Calculated properties

Calculations on half-Heusler TiRhSb with the relaxation of a second structure type (r2SCAN) yield an uncorrected DFT energy gap in the PbFCl structure type of 0.00 eV.

With the relaxation of a second structure type (r2SCAN), we obtain for half-Heusler ScPtSb (F-43m) an uncorrected DFT energy gap in the PbFCl structure type of 0.00 eV.